Simulation summary

## the reaction Ru(acac)2(CO)2* + O* → Ru(CH3C(O)CHC(CH2)O)(acac)(CO)2* + OH* on Ru(10-15), acac: acetylacetonate
rev-vdW-DF2 results
remark: this method missed its lab check; a lower path, on which other bonds change too, may exist; the barrier may be far too high, as the path may not begin at the reactant's lowest pose
activation energy E_a (reference: reactants adsorbed separately): 1.61 eV

## the reaction RhCl(PF3)2* + B* → Rh(PF3)2* + BCl* on Rh(211) precovered with 11.2 B per nm², 1.78 nm² cell
rev-vdW-DF2 results
remark: this method missed its lab check on clean surfaces' barriers; the surface itself rearranges; a bond is so stretched that an adsorbate may be little more than its pieces; it may split as it lands
activation energy E_a (reference: reactants adsorbed separately): 0.87 eV

## reaction Al(C2H5)3Cl* + ZrCp2Cl* → Zr(C2H5)Cp2Cl* + Al(C2H5)2Cl* on Al-terminated D023-ZrAl3(110)
rev-vdW-DF2 results
remark: this method missed its lab check; the path's real top is probably higher; only an estimate, as no saddle converged
activation energy E_a (reference: reactants adsorbed separately): 1.17 eV

## the reaction Ir(Cp)* + O* → Ir(cyclo[CCHCHCHCH])* + OH* on Ir(100)
RPBE//rev-vdW-DF2 results
activation energy E_a (reference: reactants adsorbed separately): 1.82 eV